formula	space group	case	method	result	lab value
BaPdRhGe₂	I4̄m2	Au substituting for Pd (AuPd), 1 out of 5	r²SCAN	lattice parameter along the a axis 4.269 Å; c-axis lattice parameter 12.13 Å; average bond length at the dopant site (4 nearest neighbors) 2.528 Å; per-atom volume change ΔV/V0 0.318 %	-
K3CrH6	Fm-3m	-	HSE	lattice parameter along the a axis 8.513 Å; crystallographic density Dx 1.887 g cm⁻³; mean nearest-neighbour distance 2.076 Å; minimum distance between any two atoms 1.739 Å	-
NiAgAl₂	P4/mmm	Pt substituting for Ni (PtNi), 1 out of 8	r²SCAN	lattice parameter along the a axis 2.907 Å; c-axis lattice parameter 6.677 Å; average bond length at the dopant site (8 nearest neighbors) 2.562 Å; per-atom volume change ΔV/V0 1.387 %	-
Sn₂Ge₃SSe₄	Cm	-	GGA-PBEsol	lattice parameter along the a axis 6.923 Å; unit-cell parameter b 3.999 Å; c-axis lattice parameter 16.84 Å	-
KGaPH	P3m1	As substituting for P, 1 in 9	HSE	lattice parameter along the a axis 3.941 Å; c-axis lattice parameter 6.053 Å; average bond length at the dopant site (3 nearest neighbors) 2.470 Å; per-atom volume change ΔV/V0 0.771 %	-
HfTa₅C₆	C2/m	Sn substituting for Ta (SnTa) (site 3 of 3), 1 out of 15	r²SCAN	lattice parameter along the a axis 5.523 Å; unit-cell parameter b 9.557 Å; c-axis lattice parameter 5.505 Å; average bond length at the dopant site (6 nearest neighbors) 2.271 Å; per-atom volume change ΔV/V0 1.045 %	-
Y₈GeAs₄S₃	R3̄m	-	r²SCAN	lattice parameter along the a axis 8.111 Å; c-axis lattice parameter 19.84 Å	-
MgZnS2	Pmc21	-	r²SCAN	lattice parameter along the a axis 3.904 Å; unit-cell parameter b 6.785 Å; c-axis lattice parameter 6.362 Å	-
Ta	Im-3m	Ni substituting for Ta, 1 in 32	r²SCAN	lattice parameter along the a axis 3.291 Å; average bond length at the dopant site (8 nearest neighbors) 2.804 Å; per-atom volume change ΔV/V0 -1.232 %	-
L12 PtNi3	Pm-3m	-	GGA-PBEsol	lattice parameter along the a axis 3.601 Å	a = 3.65 Å (L1_2)
KRbCdSiS4	I222	-	HSE	lattice parameter along the a axis 6.566 Å; unit-cell parameter b 7.832 Å; c-axis lattice parameter 8.012 Å; crystallographic density Dx 3.171 g cm⁻³; mean nearest-neighbour distance 2.480 Å; mean Rb–neighbor distance (14 nearest neighbors) 3.569 Å	-
CuAl₂O₄ spinel	-	N substituting for O (NO), 1 out of 16	GGA-PBEsol	lattice parameter along the a axis 8.089 Å; average bond length at the dopant site (4 nearest neighbors) 1.927 Å; per-atom volume change ΔV/V0 0.368 %	-
1T-NbS₂	-	Mg substituting for Nb (MgNb), doped with 25% magnesium	r²SCAN+D3(BJ)	lattice parameter along the a axis 3.473 Å; c-axis lattice parameter 5.733 Å; average bond length at the dopant site (6 nearest neighbors) 2.521 Å; per-atom volume change ΔV/V0 3.653 %	-
Nb9Mo7	Pm-3m	Hf substituting for Nb (next to 7 Mo and 1 Nb), 1 in 18	r²SCAN	lattice parameter along the a axis 6.465 Å; average bond length at the dopant site (8 nearest neighbors) 2.835 Å; per-atom volume change ΔV/V0 0.464 %	-
Hf₂MoPtSi₂	Pmn2₁	-	r²SCAN	lattice parameter along the a axis 3.718 Å; unit-cell parameter b 6.741 Å; c-axis lattice parameter 7.822 Å	-
Sn₂HfSiO₆	R3	-	r²SCAN+rVV10	lattice parameter along the a axis 5.065 Å; c-axis lattice parameter 20.45 Å; crystallographic density Dx 5.920 g cm⁻³; mean nearest-neighbour distance 1.896 Å; mean interlayer d-spacing 6.817 Å	-
BaLaZn2Si2	P-3m1	Ga substituting for Zn, 1 in 8	r²SCAN	lattice parameter along the a axis 4.257 Å; c-axis lattice parameter 9.405 Å; average bond length at the dopant site (3 nearest neighbors) 2.484 Å; per-atom volume change ΔV/V0 -0.054 %	-
BAl3Sb2As2	Cmm2	-	r²SCAN	lattice parameter along the a axis 8.046 Å; unit-cell parameter b 8.117 Å; c-axis lattice parameter 5.724 Å; crystallographic density Dx 4.310 g cm⁻³; mean nearest-neighbour distance 2.345 Å; mean Al–neighbor distance (4 nearest neighbors) 2.554 Å	-
Sn₃Ge₁₁	R3m	Al substituting for Sn (AlSn) (site 2 of 3), 1 out of 9	r²SCAN	lattice parameter along the a axis 4.132 Å; c-axis lattice parameter 71.37 Å; average bond length at the dopant site (4 nearest neighbors) 2.460 Å; per-atom volume change ΔV/V0 -1.153 %	-
ZrIn2Al	I4/mmm	-	r²SCAN	lattice parameter along the a axis 4.137 Å; c-axis lattice parameter 9.643 Å	-
Sc2ZrIn	I-4m2	-	r²SCAN	lattice parameter along the a axis 4.359 Å; c-axis lattice parameter 9.605 Å; crystallographic density Dx 5.386 g cm⁻³; mean nearest-neighbour distance 3.082 Å; minimum distance between any two atoms 3.082 Å	-
Zr₂PtPdCu₂In₂	P4̄m2	-	r²SCAN	lattice parameter along the a axis 4.587 Å; c-axis lattice parameter 6.532 Å	-
ZnGePAs	I2₁2₁2₁	-	r²SCAN	lattice parameter along the a axis 5.540 Å; unit-cell parameter b 5.580 Å; c-axis lattice parameter 10.96 Å	-
Ga₃Al₃AsSb₅	P3m1	Cd substituting for Ga (CdGa) (site 2 of 3), 1 out of 12	r²SCAN	lattice parameter along the a axis 4.299 Å; c-axis lattice parameter 21.18 Å; average bond length at the dopant site (4 nearest neighbors) 2.755 Å; per-atom volume change ΔV/V0 0.616 %	-